intermetallic PdAu (No. 227) by PBEsol -> DOS near E_F (about ±0.4 eV) 0.656 states/eV per atom, relative energy E_rel (reference: R-3m ordering) -1.459 meV per atom
WMo2VSe8 (P-6m2), +1.5% biaxial strain in the (0001) plane, other dimensions held by r2SCAN+rVV10 -> DOS near E_F (about ±0.4 eV) 0.120 states/eV per atom, spin polarization near the Fermi level -13.49 %, maximum site-projected spin moment 1.113 μ_B
platinum boride (Pt4B3) (No. 15) by r²SCAN -> DOS near E_F (about ±0.4 eV) 0.223 states/eV per atom
palladium platinum cobalt oxide (PdPt2Co3O6) (No. 12) by r²SCAN (remark: doubtful) -> DOS near E_F (about ±0.4 eV) 0.197 states/eV per atom
cesium manganese phosphide (CsMnP) (No. 129), spin polarization neglected by PW91 -> DOS near E_F (about ±0.4 eV) 1.282 states/eV per atom
tungsten molybdenum chromium carbide (W2MoCrC4) (No. 25), Pmm2 ordering, 44% unlike pairs by LDA -> DOS near E_F (about ±0.4 eV) 0.251 states/eV per atom
ZrRuP (Pnma), -0.5% uniaxial strain along [001] by r²SCAN -> DOS near E_F (about ±0.4 eV) 0.509 states/eV per atom, E(ε) − E(0) 0.314 meV per atom, applied uniaxial stress (σ > 0 for tension) -1.448 GPa
Mn3C (trimanganese carbide) (No. 62) by LDA -> DOS near E_F (about ±0.4 eV) 1.125 states/eV per atom
Ta7NbC2N2 (Pm), -1.2% biaxial strain in the (010) plane by r2SCAN+SOC -> DOS near E_F (about ±0.4 eV) 0.355 states/eV per atom
copper gallium selenide (CuGa5Se8) (No. 216) by r²SCAN -> DOS near E_F (about ±0.4 eV) 0.229 states/eV per atom
intermetallic CoFe (No. 12) by r²SCAN -> DOS near E_F (about ±0.4 eV) 0.506 states/eV per atom, spin polarization near the Fermi level -52.78 %, maximum site-projected spin moment 2.834 μ_B [experiment: Fe0.5Co0.5 (alloy): ordered moment = 2.9 μB (for Fe, neutron diffraction)]
Co3Ni5Si3Ge (Pm), +2.25% shear strain between [001] and [100] by PBEsol -> DOS near E_F (about ±0.4 eV) 0.629 states/eV per atom, E(ε) − E(0) 1.082 meV per atom, shear stress σ_s 1.465 GPa